Simulation summary

At the DFT-HSE06 level, the vanadium interstitial paired with Au on a lattice site in diamond cubic silicon (charge -1, spin 3/2, about C3v symmetry, nucleus: Si with 4 Si at 2.32 to 2.43 Å and 1 V at 2.49 Å, 2.49 Å from the atom with the most spin, mean of 3 alike) (remark: sensitive to the k-mesh; the isotropic part lacks core polarization) shows a smallest-magnitude principal value of the ²⁹Si hyperfine tensor of 16.4 MHz, a median-magnitude eigenvalue of A(²⁹Si) of 17.8 MHz and a ²⁹Si principal hyperfine coupling constant of largest magnitude of 19.3 MHz.
According to DFT-HSE06, a substitutional vanadium impurity at the Si site paired with a substitutional Be impurity at the Si site in 4H-silicon carbide (P6<sub>3</sub>mc, no. 186) (4H polytype, charge -2, spin 1/2, on the hexagonal site of Si and the quasi-cubic site of Si, about Cs symmetry, nucleus: Si with 4 C at 1.85 to 1.89 Å, 3.15 Å from the atom with the most spin, mean of 2 alike) (remark: the isotropic part lacks core polarization) has a smallest-magnitude principal value of the ²⁹Si hyperfine tensor of -17.5 MHz, a median-magnitude eigenvalue of A(²⁹Si) of -18.0 MHz and a ²⁹Si principal hyperfine coupling constant of largest magnitude of -21.5 MHz.